Calculated properties

formula & system & functional & remark & result \\
\hline
ruthenium(0001) carrying a quarter monolayer of oxygen in hcp hollows, (2×2) & band of the twist of CH2 bonded to C and Ru (mixed with the C-C stretch of CH bonded to two C and Pt; bend of CH bonded to two C and Pt; one mode per cell) at the reacting site after the step Pt(MeCp)Me3 → C9H15Pt* + H* (Pt(MeCp)Me3 dissociates at a C-H bond of the ring's methyl), in-plane cell area of 1.0 nm² & rev-vdW-DF2 & not checked against measurements; the product may have lower forms & infrared intensity per cell for polarization perpendicular to the surface 0.0 km/mol \\
SiO2 on Si0.75Ge0.25(110) strained to Si & interstitial H (charge +1; 4.9 Å into the amorphous SiO2 from the interface; nearest its centre are H at 0.0 Å, O at 1.0 Å and O at 1.6 Å) in a stack & PBEsol on HSE06 geometries & atoms' shifts narrowly missed their lab check; one small model of the interface & defect-induced initial-state O 1s binding-energy shift for one atom 2.8 Å from the defect center (lower-valued of 2 site types at that distance) 0.70 eV; defect-induced O 1s core-level binding energy shift (initial-state approximation, single atom at 2.8 Å from the defect centre, higher-valued of 2 groups there) 0.82 eV; defect-induced initial-state ΔE$_B$(O 1s) for one atom at a distance of 3.0 Å from the defect center 0.67 eV; defect-induced initial-state ΔE$_B$(O 1s) for one atom at a distance of 3.1 Å from the defect center 0.65 eV; defect-induced initial-state ΔE$_B$(O 1s) for one atom at a distance of 3.3 Å from the defect center 1.40 eV; defect-induced initial-state ΔE$_B$(O 1s) for one atom at a distance of 3.5 Å from the defect center 1.43 eV \\
otherwise bare anatase TiO$_2$(001) slab carrying 10.9 adsorbed HBr per nm² & removal of one surface atom as TiBr4(g), surface area of 1.28 nm² per cell & RPBE//r²SCAN+rVV10 & not checked against measurements; a lower structure may exist; a rebuilt layer, which a real surface needn't reach; an upper bound; the starting surface has a lower form & energy of removal at the most favourable site found, using surface ligands where any are needed -1.12 eV \\
a-InGaZnO$_4$ (6.9 OH/nm²) & band of the symmetric Si-H stretch of SiH2 bonded to two O (one mode per cell) at the reacting site after the step O-SiH2(NEt2)* + H2O → O-SiH2(OH)* + HNEt2 (earlier: SiH2(NEt2)2 binds at O-H and loses NEt2 as HNEt2), in-plane cell area of 1.2 nm² & GGA-PBEsol & one small patch, and a learned potential made the glass; the product may have lower forms & mean bond length ⟨r⟩ of the stretching bonds 1.510 angstrom \\